* amorphous SiCN:H dielectric whose H atomic fraction is 39% (represented by Si₃₆N₂₂C₂₈H₅₄), reaction Si-N + HBr → Si-Br + H-N of one molecule with one Si-N bond, at one 1.77 Å bond picked as typical, with the attacked Si bonded to 1 N and 3 C, and the leaving N to 3 Si at angles of 113° and 119° to the bond, at the transition state: r2SCAN+rVV10 (remark: the glass is a bond-switching model; the highest of 2 saddles) Bader atomic charge Q of the attacked silicon centre 2.52 e, net atomic charge of the leaving N from Bader analysis -1.98 e, net atomic charge of the molecule's Br from Bader analysis -0.62 e, Bader charge q(H) of the transferred atom 0.45 e
* a-Si:H with 10 at.% H (H₁₂Si₁₀₈ model), reaction Si-Si + H2O → Si-OH + H-Si of one molecule with one Si-Si bond, at one 2.34 Å bond picked as typical, with the attacked Si bonded to 4 Si, and the leaving Si to 4 Si at angles of 106°, 106° and 109° to the bond, at the transition state: r2SCAN+rVV10 (remark: a learned potential made the glass; other bonds change too; the highest of 2 saddles; a higher saddle may lie on the way) Bader atomic charge Q of the attacked silicon centre 0.00 e, net atomic charge of the leaving Si from Bader analysis 0.04 e, net atomic charge of the molecule's O from Bader analysis -1.36 e, Bader charge q(H) of the transferred atom -0.30 e